monoclinic Ca4LuO(BO3)3 (Cm, No. 8) by DFT-HSE06 => calculated band gap 6.24 eV
Cu2CrSe4 (P-42m) by r2SCAN+rVV10 => calculated band gap 0.19 eV
orthorhombic KTbMo2O8 (Pbcn, No. 60) by DFT-HSE06 (remark: 4f levels left out) => calculated band gap 5.02 eV
cubic Ra2MgPuO6 (Fm-3m, No. 225) by DFT-HSE06 => calculated band gap 2.70 eV